Calculated properties

transition-state theory on r2SCAN+rVV10 (no better than guessing on published processes) gives the initial uptake of MoCl5 after the inhibitor pinacolborane (100 Pa; a full layer wherever it stays) on bare Mo(110) versus amorphous Si3N4 with 4.3 NH2 and 4.3 NH per nm² (precursor at 10 Pa) (remark: this method missed its lab check on sticking probabilities; first steps on ideal surfaces, not a film's selectivity; one patch of a glass that a learned potential made; the limits are for a further step that takes 1 s or no time; the slab has a lower form; this approach missed its lab check on selectivity; uptake on Mo(110) is rough; uptake on Si3N4 is rough) a lower limit of log10 of the uptake rate on Mo(110) over that on Si3N4 (400 °C) of 4.1, a lower limit of log10 of the uptake rate on Mo(110) over that on Si3N4 (550 °C) of 1.0, a upper limit of log10 of the uptake rate on Mo(110) over that on Si3N4 (400 °C) of 6.0 and a upper limit of log10 of the uptake rate on Mo(110) over that on Si3N4 (550 °C) of 4.2.